Calculations on the reaction HfI4 → HfI3* + I* at a full inhibitor layer of butanethiol (bound by BuSH → C4H9S* + ½ H2; 6.1 per nm²), less one molecule per cell, on pristine W(110) (cell footprint 1.48 nm²) with r2SCAN+rVV10 (remark: the inhibitors move aside, over an unknown barrier; the reference layer relaxed to a lower form) yield a Bader charge of the reacting Hf atom at the transition state of 1.72 e and a Bader charge of the reacting I atom at the transition state of -0.36 e. With transition-state theory on rev-vdW-DF2//r2SCAN+rVV10, we obtain for the reaction CoCp2 → C10H9Co* + H* (by C-H scission; CoCp2 = bis(cyclopentadienyl)cobalt) at a full inhibitor layer of acetylacetone (enol) (bound by Hacac → C5H7O2* + ½ H2; 2.5 per nm²) on pristine Ru(0001) (cell footprint 1.57 nm², gas pressure set to 10 Pa) (remark: not checked against measurements; an unconfirmed saddle; the inhibitors move aside, over an unknown barrier; with estimated vibrations) a Arrhenius activation energy of the reaction from the adsorbed state (250 °C) of 0.75 eV, a log10 of the rate constant of the reaction from the adsorbed state in s⁻¹ (250 °C) of 4.5, a log10 of the reverse rate constant in s⁻¹ (250 °C) of 9.3 and a log10 of the reaction probability per collision (250 °C) of -4.4. Calculations on the reaction O-H* + MoO2Br2 → O-MoO2Br* + HBr on amorphous RuO$_2$ film on Ru(0001) bearing 3.8 OH/nm² (model of the native oxide on Ru) (cell footprint 1.57 nm²) with optB88-vdW//r2SCAN+rVV10 (remark: not checked against measurements; its electronic state is in doubt; one patch of a glass that a learned potential made; the product isn't quite the equation's) yield a reaction energy (from the separated reactants to the adsorbed products) of -1.06 eV and a reaction energy (from the separated reactants to the separated products) of -0.42 eV. With optB88-vdW//r2SCAN+rVV10, we obtain for H2 adsorbed on a-TiO2 (4.1 OH nm⁻²) bearing O-Mo(CO)3(cht·H)* from O-H* + Mo(cht)(CO)3 → O-Mo(CO)3(cht·H)* (A = 1.46 nm² per cell) (remark: not checked against measurements; one patch of a glass that a learned potential made) a molecular adsorption energy (negative if bound) of -0.12 eV. Calculations on tricarbonyl(trimethylenemethane)ruthenium adsorbed on a full inhibitor layer of 1,3-diisopropylimidazol-2-ylidene (bound by IiPr → IiPr*; 1.3 per nm²) on bare Cu(111) (1.48 nm² cell) with r2SCAN+rVV10 yield a shortest distance from the molecule's O to the surface's Cu of 3.25 Å, a height of the precursor's Ru above the undisturbed layer's top heavy atom of 1.6 Å and a net Bader charge of the adsorbed molecule of -0.04 e. With optB88-vdW//r2SCAN+rVV10, we obtain for the reaction [C4H9S]* + TiBr4 → Br* + [C4H9S]TiBr3 at a full inhibitor layer of butanethiol (bound by BuSH → C4H9S* + ½ H2; 5.6 per nm²), less one molecule per cell, on clean TiN(100) surface (cell footprint 1.78 nm²) (remark: not checked against measurements; other bonds change too; the reference layer relaxed to a lower form) a reaction energy (from the separated reactants to the separated products) of 1.01 eV. Calculations on the reaction Hf(OiPr)4 → Hf(OiPr)3* + OiPr* (Hf(OiPr)4 = tetraisopropoxohafnium) on amorphous HfO2 with 6.7 OH per nm² (2.39 nm² cell, gas at 10 Pa) with transition-state theory on optB88-vdW//r2SCAN+rVV10 (remark: r2SCAN+rVV10 missed its lab check on sticking probabilities; one patch of a glass that a learned potential made; other bonds change too; the product can fall back, so it assumes a further step that takes 1 s; the saddle may be that of another motion; with estimated vibrations) yield a log10 of the net rate per site in s⁻¹, ignoring competing reactions (150 °C) of -7.3, a log10 of the net rate per site in s⁻¹, ignoring competing reactions (250 °C) of -6.0, a log10 of the net rate per site in s⁻¹, ignoring competing reactions (350 °C) of -5.1 and a log10 of the net rate per site in s⁻¹, ignoring competing reactions (450 °C) of -4.5. Calculations on the initial uptake of MoF6 with no inhibitor on Mo(110), with half a layer of O in threefold hollows (2×1) versus amorphous Si3N4 with 4.3 NH2 and 4.3 NH per nm² (precursor at 10 Pa) with transition-state theory on optB88-vdW//r2SCAN+rVV10 (no better than guessing on published processes) (remark: r2SCAN+rVV10 missed its lab check on sticking probabilities; first steps on ideal surfaces, not a film's selectivity; one patch of a glass that a learned potential made; the slab has a lower form; this approach missed its lab check on selectivity; uptake on O-covered Mo may be too high) yield a log10 of the uptake rate on O-covered Mo over that on Si3N4 (250 °C) of 0.5. Calculations on H2 adsorbed on Si(100)-(2×1), with one H on each dimer atom, carrying the product of Si-H* + Ru(dmpd)2 → Si-Ru(dmpd)* + Hdmpd (with further changes of bonds) (1.18 nm² cell) with optB88-vdW//r2SCAN+rVV10 (remark: not checked against measurements; includes a rearrangement of the surface; the precursor's own reaction is doubtful) yield a molecular adsorption energy (negative if bound) of -0.11 eV. Calculations on the reaction Ru(EtCp)2 → Ru(EtCp)* + EtCp* (Ru(EtCp)2 = bis(ethylcyclopentadienyl)ruthenium) on bare Rh(111) (0.99 nm² cell) with optB88-vdW//r2SCAN+rVV10 (remark: r2SCAN+rVV10 missed its lab check on barriers; a higher saddle may lie on the way; crowded by its periodic images; its electronic state is in doubt; r2SCAN+rVV10's magnetism here may be an artefact) yield a transition-state energy (relative to the separated reactants) of -2.14 eV. Calculations on the reaction EtOH → OEt* + H* (by O-H scission, with the H going to the surface's N; EtOH = ethanol) on clean c-TaN(100), distorted (cell footprint 1.54 nm²) with RPBE//r2SCAN+rVV10 (remark: not checked against measurements; a structure isn't fully relaxed; its electronic state is in doubt; the ideal slab's distortion is peculiar to this cell) yield a reaction energy (from the separated reactants to the adsorbed products) of -0.86 eV. With transition-state theory on rev-vdW-DF2//r2SCAN+rVV10, we obtain for the reaction Hf(NMe2)4 → C8H23HfN4* + H* (by C-H scission, on the surface's metal atoms; Hf(NMe2)4 = tetrakis(dimethylamido)hafnium) at a full inhibitor layer of butanethiol (bound by BuSH → C4H9S* + ½ H2; 5.0 per nm²), less one molecule per cell, on (110) face of molybdenum with a half monolayer of atomic oxygen adsorbed in threefold hollow positions (2×1 periodicity) (cell footprint 1.82 nm², gas pressure set to 10 Pa) (remark: not checked against measurements; a product has no bond to the surface, and might desorb; an unconfirmed saddle; assumes that the H is carried off; the inhibitors move aside, over an unknown barrier; the reference layer relaxed to a lower form; with estimated vibrations) a log10 of the net rate per site in s⁻¹, ignoring competing reactions (150 °C) of -21.2, a log10 of the net rate per site in s⁻¹, ignoring competing reactions (250 °C) of -18.6 and a log10 of the net rate per site in s⁻¹, ignoring competing reactions (350 °C) of -16.8. Calculations on H2 adsorbed on AlN(0001), with NH2 on three in four of the top Al atoms and NH3 on the rest, carrying the product of RuCpEt(CO)2 → Ru(C5H5)Et(CO)* + CO (cell footprint 1.00 nm²) with transition-state theory on r2SCAN+rVV10 (remark: not checked against measurements; the polar slab has an unscreened field; the precursor's own reaction is doubtful) yield a log10 of the prefactor of molecular desorption in s⁻¹ (250 °C) of 12.3, a log10 of the rate constant of molecular desorption in s⁻¹ (150 °C) of 12.3, a log10 of the rate constant of molecular desorption in s⁻¹ (250 °C) of 12.4, a log10 of the rate constant of molecular desorption in s⁻¹ (350 °C) of 12.3 and a log10 of the rate constant of molecular desorption in s⁻¹ (450 °C) of 12.3. With transition-state theory on rev-vdW-DF2//r2SCAN+rVV10, we obtain for the reaction O-[C3H9Si]* + HfCl4 → O-HfCl3* + [C3H9Si]Cl at a full inhibitor layer of (dimethylamino)trimethylsilane (bound by SiMe3(NMe2) + H* → SiC3H9* + C2H7N; 3.3 per nm²) on Si$_{0.5}$Ge$_{0.5}$(100) terminated with OH on the Si atom and H on the Ge atom of every dimer, on alternate sides of the row (cell footprint 1.22 nm², gas pressure set to 10 Pa) (remark: not checked against measurements; a higher saddle may lie on the way; one random arrangement of the alloy; with estimated vibrations) a log10 of the net rate per site in s⁻¹, ignoring competing reactions (150 °C) of -29.2, a log10 of the net rate per site in s⁻¹, ignoring competing reactions (250 °C) of -23.7 and a log10 of the net rate per site in s⁻¹, ignoring competing reactions (350 °C) of -20.0. With HSE06-D3(BJ)//r2SCAN+rVV10, we obtain for the reaction F* + Hf(MeCp)2Me(OMe) → OMe* + Hf(MeCp)2MeF (Hf(MeCp)2Me(OMe) = methoxo(methyl)bis(methylcyclopentadienyl)hafnium) on a-SiO$_2$ with 4.1 F/nm² (cell footprint 1.45 nm²) (remark: not checked against measurements; one patch of a glass that a learned potential made; the slab has a lower form) a reaction energy (from the separated reactants to the adsorbed products) of -0.98 eV, a reaction energy (from the separated reactants to the separated products) of -0.25 eV and a desorption energy of the gaseous product of 0.73 eV. Calculations on the reaction MoCl5 → MoCl4* + Cl* at a full inhibitor layer of butylphosphonic acid (bound by BuPO3H2 → PC4H10O3* + ½ H2; 4.8 per nm²), less one molecule per cell, on pristine Pt(111) (cell footprint 1.67 nm²) with rev-vdW-DF2//r2SCAN+rVV10 (remark: not checked against measurements; the reference layer relaxed to a lower form) yield a transition-state energy (relative to the separated reactants) of -0.70 eV, an activation barrier (from the adsorbed state) of 0.62 eV, a shift of the transition-state energy by the inhibitor (inhibited less uninhibited surface, each at its best site) of 1.66 eV and a reaction energy (from the separated reactants to the adsorbed products) of -1.48 eV. With transition-state theory on optB88-vdW//r2SCAN+rVV10, we obtain for bis(ethylcyclopentadienyl)ruthenium adsorbed on Ge(100)-(2×1) with two H per dimer, one on each dimer atom (cell footprint 1.28 nm², gas pressure set to 10 Pa) (remark: not checked against measurements) a log10 of the equilibrium fractional coverage by the intact molecule, ignoring reactions (250 °C) of -5.9. Calculations on Mo(C6H6)2 adsorbed on a full inhibitor layer of acetylacetone (enol) (bound by Hacac + NH2* → C5H7O2* + NH3; 3.4 per nm²), less one molecule per cell, on amorphous Si$_3$N$_4$ with surface densities of 4.3 NH$_2$ and 4.3 NH per nm² (cell footprint 1.16 nm², gas pressure set to 10 Pa) with transition-state theory on optB88-vdW//r2SCAN+rVV10 (remark: not checked against measurements; a structure isn't fully relaxed; one patch of a glass that a learned potential made; the slab has a lower form; with estimated vibrations) yield a log10 of the equilibrium fractional coverage by the intact molecule, ignoring reactions (250 °C) of -4.6. With transition-state theory on HSE06-D3(BJ)//r2SCAN+rVV10, we obtain for H2 adsorbed on hydroxylated monoclinic ZrO2(-111), with 4.5 bridging OH per nm², carrying the product of O-H* + Ru(PhEt)(Et-chd) → O-Ru(PhEt)(Et-chd·H)* (cell footprint 1.33 nm²) (remark: not checked against measurements) a Arrhenius activation energy of molecular desorption (250 °C) of 0.14 eV, a log10 of the rate constant of molecular desorption in s⁻¹ (150 °C) of 12.2, a log10 of the rate constant of molecular desorption in s⁻¹ (250 °C) of 12.6, a log10 of the rate constant of molecular desorption in s⁻¹ (350 °C) of 12.8 and a log10 of the rate constant of molecular desorption in s⁻¹ (450 °C) of 12.9. Calculations on MoCl5 adsorbed on a full inhibitor layer of aniline (bound by aniline + OH* → C6H6N* + H2O; 4.9 per nm²) on hydroxylated (0001) face of hexagonal wurtzite ZnO with OH in bridging positions at 5.6 groups per nm² (cell footprint 1.44 nm²) with transition-state theory on rev-vdW-DF2//r2SCAN+rVV10 (remark: not checked against measurements; the adsorbed precursor is ionized, so this holds only at about one per cell; the polar slab has an unscreened field; with estimated vibrations) yield a Arrhenius activation energy of molecular desorption (400 °C) of 0.65 eV, a log10 of the rate constant of molecular desorption in s⁻¹ (250 °C) of 10.3, a log10 of the rate constant of molecular desorption in s⁻¹ (400 °C) of 11.7 and a log10 of the rate constant of molecular desorption in s⁻¹ (550 °C) of 12.6. With transition-state theory on ωB97M-V//r2SCAN+rVV10, we obtain for H2 adsorbed on O-Mo(C$_6$H$_6$)(C$_6$H$_6$·H)*-decorated amorphous Ta$_2$O$_5$ (4.7 OH per nm²), made by O-H* + Mo(C$_6$H$_6$)$_2$ → O-Mo(C$_6$H$_6$)(C$_6$H$_6$·H)* (cell footprint 1.27 nm²) (remark: not checked against measurements; one patch of a glass that a learned potential made; the slab has a lower form) a Arrhenius activation energy of molecular desorption (250 °C) of 0.00 eV, a log10 of the rate constant of molecular desorption in s⁻¹ (150 °C) of 12.5, a log10 of the rate constant of molecular desorption in s⁻¹ (250 °C) of 12.5, a log10 of the rate constant of molecular desorption in s⁻¹ (350 °C) of 12.5 and a log10 of the rate constant of molecular desorption in s⁻¹ (450 °C) of 12.5. With HSE06-D3(BJ)//r2SCAN+rVV10, we obtain for the reaction O-H* + Ru(EtCp)2 → O-Ru(EtCp)* + EtCpH (Ru(EtCp)2 = bis(ethylcyclopentadienyl)ruthenium) at a full inhibitor layer of bis(dimethylamino)dimethylsilane (bound by SiMe2(NMe2)2 + H* → SiC4H12N* + C2H7N; 2.0 per nm²), less one molecule per cell, on amorphous MoO3 with 4.1 OH per nm² (a model of molybdenum's native oxide) (1.46 nm² cell) (remark: not checked against measurements; from a constrained structure, not a true saddle; one patch of a glass that a learned potential made; the adsorbed precursor is ionized, so this holds only at about one per cell) an activation barrier (from the adsorbed state) of 2.38 eV. Calculations on the reaction MoO2Cl2 → MoOCl2* + O* at a full inhibitor layer of butanethiol (bound by BuSH → C4H9S* + ½ H2; 6.5 per nm²) on clean NiAl(110) surface (cell footprint 0.92 nm², gas pressure set to 10 Pa) with transition-state theory on rev-vdW-DF2//r2SCAN+rVV10 (remark: not checked against measurements; from a constrained structure, not a true saddle; includes a rearrangement of the surface; the inhibitors move aside, over an unknown barrier; the product can fall back, so it assumes a further step that takes 1 s; the top may be a constrained point on the way into the layer; with estimated vibrations) yield a log10 of the net rate per site in s⁻¹, ignoring competing reactions (250 °C) of -15.4, a log10 of the net rate per site in s⁻¹, ignoring competing reactions (400 °C) of -14.9 and a log10 of the net rate per site in s⁻¹, ignoring competing reactions (550 °C) of -14.7. Calculations on the reaction O-[C6H11]* + Hf(NMe2)4 → O-Hf(NMe2)3* + [C6H11]NMe2* (Hf(NMe2)4 = tetrakis(dimethylamido)hafnium) at a full inhibitor layer of 3-hexyne (bound by hexyne + H* → C6H11*; 2.8 per nm²), less one molecule per cell, on wurtzite-structure (B4) CoO(0001) with 5.7 bridging OH per nm², standing in for the native oxide of cobalt (cell footprint 1.40 nm², gas pressure set to 10 Pa) with transition-state theory on rev-vdW-DF2//r2SCAN+rVV10 (remark: not checked against measurements; an unconfirmed saddle; this method nearly closes the oxide's gap; with estimated vibrations) yield a log10 of the rate constant of the reaction from the adsorbed state in s⁻¹ (250 °C) of -7.7.